DFT results

A surface Cu atom (bonded to 9 Cu, and to Ga of the adsorbate; level with the adsorbate-free surface's top heavy atom; one of 3 alike) beside intact adsorbed GaEt3 on bare Cu(111) (coverage 1.14 per nm²) was studied in r2SCAN+rVV10, where its shortest Cu–Cu bond length equals 2.52 Å, its d_max(Cu–Cu) equals 2.53 Å and its Cu–Ga bond length to the adsorbate equals 2.68 Å.